bare W(110) surface, full inhibitor layer of benzaldehyde (bound by benzaldehyde → C7H5O* + ½ H2), 1.48 nm² periodic slab, molecular surface concentration 2.0 nm⁻²
functional: r2SCAN+rVV10
diameter of the widest opening once the most weakly held molecule is removed: 6.6 Å
fraction of the surface covered by the molecules' van der Waals spheres: 0.83
diameter of the widest opening: 1.9 Å
mean height of the molecules' top atoms above the surface: 2.9 Å

gas-phase reaction Hf(MeCp)2(CH3)2 + Si(NH2)4 → Hf(NHSi(NH2)3)(MeCp)(CH3)2 + MeCpH, second reactant: a molecular model of an amino group; surface modeled: silicon nitride; MeCpH: 1-methylcyclopentadiene
functional: r2SCAN-D4//ωB97X-D3(BJ)
remark: not checked against measurements; the new group bends back onto the metal, which a surface may not allow
reaction enthalpy at 298 K: 36.6 kJ/mol

polar Pca2₁ phase of ZrO2 with 6.25 cat.% Gd and 6.25 cat.% Ta, zero external stress, random alloy modelled by one Zr28Gd2Ta2O64 SQS
functional: r2SCAN+rVV10
mean Born effective charge of Gd: 4.08 e
mean Born effective charge of Zr: 5.38 e
mean Born effective charge of Ta: 6.29 e
mean Born effective charge of O: -2.68 e

the reaction Rh(acac)(CO)2* → Rh(CO)2* + acac* on Rh(111) precovered with 10.2 O per nm², 1.57 nm² cell, acac: acetylacetonate
functional: rev-vdW-DF2
remark: a lower path may have been missed
Rh-O distance in the transition state (breaking bond): 2.63 Å
magnitude of the transition state's imaginary frequency (rigid slab): 33 cm-1
net Bader charge on the adsorbate in the transition state: 0.40 e
zero-point correction to the forward barrier: -0.08 eV

Ge (Fd-3m, #227), under (111)[11-2] shear, all other stress components relaxed
functional: DFT (r2SCAN)
lowest phonon frequency (over a small supercell's wavevectors without the translations, negative if imaginary, at 24.5% shear strain): 1.94 THz

the gas-phase dissociative ionization e⁻ + CoBr3 → CoBr2 + Br⁺ + 2 e⁻
functional: r2SCAN-D4//ωB97X-D3(BJ)
remark: not checked against measurements
thermochemical threshold energy at 0 K: 13.91 eV

MoHO2F/Mo(110)
functional: optB88-vdW//rev-vdW-DF2
remark: the same calculation in rev-vdW-DF2 missed its lab check
formation energy (against Mo(s), HF(g), H2O(g) and H2(g)): -4.20 eV

thermal ABC-type ALD of NiSi (A = NiCl2, B = SiHCl3, C = H2) on Ni/Si-terminated NiSi(111), doses: 10 Pa for 2 s then 100 Pa for 10 s then 100 Pa for 10 s, with 5 s purges
functional: a mean-field microkinetic model on optB88-vdW//rev-vdW-DF2 (worse than guessing on published processes)
remark: this model missed its lab check; growth from the precursor alone may be false; self-limited growth, off the film's composition
net Ni growth per cycle (100 °C): 3.8 atoms/nm²
net Si growth per cycle (100 °C): 0.52 atoms/nm²

wurtzite GaN, phosphorus atom occupying a nitrogen lattice site neighboring an oxygen atom occupying a nitrogen lattice site, charge +1, atom: P with 4 Ga at 2.20 to 2.21 Å, part of the defect
functional: HSE06 ΔSCF on r2SCAN geometries
remark: such values missed their lab check, which had only other elements
core-level P 2p binding-energy shift (relative to P on Ga's site at charge +2): -5.79 eV

Si3N4 glass, reaction Si-N + NH3 → Si-NH2 + H-N of one molecule with one Si-N bond, minimum over the sampled bonds of this type
functional: r2SCAN on r2SCAN+rVV10 geometries
remark: the same calculation in r2SCAN+rVV10 missed its lab check on reaction energies; a learned potential made the glass; the attacked bond doesn't fully break
reaction energy (from the free gas and the empty glass, negative if favourable): 0.05 eV

the aqueous cleavage of the Si-O bond of Si(OSiH3)F2-OSiH3 (a cluster model of SiO2) by water (helped by HF), 3 further explicit waters, etchant at 1 mol/L, a second alternative to the lowest path found, associative path
functional: ωB97M-V/SMD//B3LYP-D4
remark: this method missed its lab check
Gibbs energy barrier at 25 °C (largest rise from the reactants or any minimum reached first): 65.1 kJ/mol

HF + Si(OH)(SiH3)2(SnH3) → SiF(OH)(SiH3)(SnH3) + SiH4 (in water), un-ionized molecules at 1 M in pure water, without explicit solvation
functional: r2SCAN-D4/SMD//B3LYP-D4
remark: checked against only a few measurements; the continuum hydrates HF too weakly
Gibbs energy of reaction at 25 °C: -124.4 kJ/mol